Q: What does DFT-PBE give for a 2D sheet of CdCoBr4 (cadmium cobalt bromide) (+2% biaxial strain in its plane)?
A: The valence band maximum below the vacuum level is 6.30 eV.

Task: estimate the DFT-PBEsol result for a 2D sheet of Bi2OTe2.
Answer: valence band maximum below the vacuum level 4.96 eV

Task: estimate the PBEsol+U result for a 2D sheet of ordered W0.5Mo0.5O3 (+0.75% biaxial strain in its plane) (remark: doubtful).
Answer: valence band maximum below the vacuum level 7.89 eV

Task: estimate the DFT-PBE result for a sheet of AsSbSTe2 (remark: doubtful).
Answer: valence band maximum below the vacuum level 6.18 eV

Q: What does DFT (r2SCAN) give for a 2D sheet of TiSnS4 (titanium tin sulfide) (+1.2% biaxial strain in its plane)?
A: The valence band maximum below the vacuum level is 6.84 eV.

Task: estimate the DFT (r2SCAN) result for a sheet of Al2SeS.
Answer: valence band maximum below the vacuum level 6.20 eV

Task: estimate the PBE0@PBE result for a 2D sheet of ordered WS1.5Se0.5 (+0.5% uniaxial strain along a shortest lattice vector) (remark: doubtful).
Answer: valence band maximum below the vacuum level 5.93 eV

Task: estimate the HSE06@PBE result for a 2D sheet of ordered In0.75Ga0.25S (remark: doubtful).
Answer: valence band maximum below the vacuum level 6.92 eV

Task: estimate the DFT (LDA) result for a 2D sheet of ordered MoS0.5Se1.5 (-0.8% biaxial strain in its plane) (remark: doubtful).
Answer: valence band maximum below the vacuum level 5.93 eV

Q: What does r²SCAN+rVV10 give for a sheet of PbTiCl3I3 (+1.6% biaxial strain in its plane) (remark: doubtful)?
A: The valence band maximum below the vacuum level is 6.73 eV.

Q: What does DFT-PBE give for a 2D sheet of Sb2S3?
A: The valence band maximum below the vacuum level is 5.89 eV.

Task: estimate the DFT-PBE result for a 2D sheet of SnSb2Te4 (-1.5% biaxial strain in its plane).
Answer: valence band maximum below the vacuum level 4.75 eV